| Formula | Symmetry | System | Method | Remark | Result |
|---|---|---|---|---|---|
| monoclinic Ga2O3 | - | pair made of a Li-on-Ga substitution and a N-on-O substitution, ground-state configuration in each charge state | r2SCAN meta-GGA | not checked against measurements | relaxation volume at charge +1, Fermi level at the top of the valence band 5.4 Å^3; defect relaxation volume in charge state +1 at EF = E_CBM 12.6 Å^3 |
| 4H-SiC | P63mc | O on C's site next to P on Si's site, in its lowest form at each charge | HSE06 hybrid DFT | not checked against measurements | relaxation volume at charge +2, Fermi level at the top of the valence band -0.3 Å^3; defect relaxation volume in charge state +2 at EF = E_CBM 0.4 Å^3; formation energy shift per percent of tensile biaxial (001) strain, q = +2, at EF = EV -124 meV/%; dE_f/dε for uniaxial stress ∥ [100] (ε > 0 in tension, q = +2, EF = E_VBM, min. over orientations) -95 meV/%; max ∂E_form/∂ε for [100] uniaxial stress, tension positive, maximum taken over orientations, charge state q = +2, εF = VBM 43 meV/% |